Simulation summary

When a surface Ru atom (bonded to 9 Ru, and to C and Ni of the adsorbate; 0.1 Å above the adsorbate-free surface's top heavy atom; one of 2 alike) beside the adsorbed product of the step Ni(CO)4 → Ni(CO)3* + CO* on bare Ru(0001) slab (coverage 0.99 per nm²) is calculated with r²SCAN on r²SCAN+rVV10 geometries (remark: the product may have lower forms), the Bader charge on Ru in the ground state is 0.06 e and the atoms-in-molecules (AIM) charge on Ru with the core vacancy present and its charge counted is -0.24 e. We ran r²SCAN on r²SCAN+rVV10 geometries on a surface Ru atom (bonded to 6 Al and 4 Ru, and to Ti of the adsorbate; 0.1 Å below the adsorbate-free surface's top heavy atom) beside intact adsorbed TiF4 on bare, unpassivated (110) RuAl (coverage 1.00 per nm²) and found that its Bader charge on Ru in the ground state is -1.89 e and its atoms-in-molecules (AIM) charge on Ru with the core vacancy present and its charge counted is -1.79 e.